Calculated properties

Compound	Space group	Functional	D(E_F) [per eV per atom]
ZrPdAl2	Cmcm	r²SCAN	0.36